{"formula": "tantalum titanium carbide (TaTiC2)", "sg": "Pmmn", "xc": "DFT (r2SCAN)", "density of states within about 0.2 eV of the Fermi level [states/eV per atom]": 0.274}